amorphous multicomponent oxide with In, Ga and Zn cations in a mole ratio of 1:1:2, Zn atom (bonded to 4 O; 3.70 Å from the defect) at an O vacancy (charge 0; the missing O was bonded to 2 In, 1 Ga and 1 Zn; nearest metals Ga at 1.6 Å, In at 1.9 Å, Zn at 2.3 Å, In at 2.7 Å and Ga at 3.0 Å); r²SCAN (remark: not checked against measurements; a learned potential made the glass; includes a lasting rearrangement of the glass; with the core hole its sign may differ); initial-state Zn 1s core-level shift (CLS) from the mean Zn binding energy in the defect-free film 0.53 eV; ΔEB(Zn 1s, initial state) with respect to the same site in the defect-free cell 0.04 eV
aluminum nitride, Sc substitutional on Al adjacent to a H interstitial (Sc_{Al}–Hᵢ), net spin 0 μB at charge +1 and 1 μB at charge 0, in a metastable form at charge 0; DD-r2SCAN (remark: one charge is never the lowest (negative U); from an extrapolated curve; such barriers missed their lab check, and real ones can be far lower); classical e⁻ capture barrier (CCD curve crossing, q_initial = +1) 0.06 eV
amorphous SiO2 with 1.4 free OH per nm², etch step (*O)2SiF2 + HF(g) + HF(g) → (*O)SiF3 + *OH + HF(g) (HF breaking the Si-O back bond, with a second HF as the proton's relay; once the site has reacted with 1 HF), at the Si that starts bonded to F at 1.58, F at 1.58, O at 1.59 and O at 1.61 Å, whose 1.59 Å bond breaks, 1.45 nm² cell; transition-state theory on HSE06-D3(BJ)//r2SCAN+rVV10 (remark: r2SCAN+rVV10 missed its lab check on barriers; one patch of a glass that a learned potential made; one site of one small amorphous model; other bonds change too; the surface is metastable, as it has a lower form); log10 of the rate constant in s⁻¹ for reaction from the adsorbed state at 25 °C -10.6; log10 of the rate constant in s⁻¹ for reaction from the adsorbed state at 250 °C -1.4; log10 of the rate constant in s⁻¹ for reaction from the adsorbed state at 600 °C 3.4
bare CoSi2(111), ending in a Si-Co-Si trilayer, Si atom (in Br2Si; bonded to 2 Br, and to Co and Si of the surface) of reacted SiBr4 (split into Br2Si (on Co and Si) and 2 × Br (on Co and Si)), coverage 0.91 per nm²; r2SCAN on r2SCAN+rVV10 geometries (remark: other products may be lower); net Bader charge of the silicon atom in the ground state 1.29 e; final-state Bader charge of Si, including the core-hole charge 0.23 e; adsorbate's uptake of Bader electrons in response to core ionisation (overstates the charge transfer) 1.40
diamond-cubic Ge (Fd-3m), Al on Ge's site next to interstitial O, at the measured lattice, charge -1, Cs symmetry, local vibrational mode: the highest of 4, shared by the defect's Al and O; HSE06; harmonic vibrational frequency (64-site supercell, single k-point) 968 cm⁻¹
In-Ga-O in the amorphous phase (In:Ga at. ratio 1:1), O atom (bonded to 1 In and 3 Ga; 2.51 Å from the defect) at an O vacancy holding two H (charge 0; as two H on metals; the missing O was bonded to 2 In and 2 Ga; nearest metals Ga at 2.2 Å, Ga at 2.2 Å, In at 2.3 Å, In at 2.8 Å and In at 3.4 Å); r²SCAN (remark: such values missed their lab check; a learned potential made the glass); ¹⁷O quadrupolar coupling constant C_Q 2.32 MHz; EFG asymmetry parameter η 0.25
layered hexagonal (held flat) GaN with Gd on 33.3% of the cation sites, clamped to the wurtzite phase's (0001) plane at 0% biaxial strain, one quasi-random Ga32Gd16N48 cell; LDA (remark: not checked against measurements); a-axis lattice constant 3.373 Å; c-axis lattice parameter 5.230 Å
amorphous multicomponent oxide with In, Ga and Zn cations in a mole ratio of 3:1:2, Ga atom (with a share of the trapped electrons; neighbours O at 1.87, 1.88 and 1.91 Å; nearest metal In at 2.73 Å; 2.6 Å from the defect) at interstitial H (charge -1; as a hydroxyl; nearest metals Ga at 2.6 Å, In at 2.7 Å, In at 2.7 Å, Zn at 2.8 Å and Zn at 2.8 Å); HSE06 on r2SCAN geometries (remark: such values missed their lab check; a learned potential made the glass; metals trap two of the electrons, and in HSE06 such forms are almost never as stable as charge +1; includes a lasting rearrangement of the glass); gallium-71 quadrupolar coupling C_Q 17.2 MHz; EFG asymmetry parameter η 0.29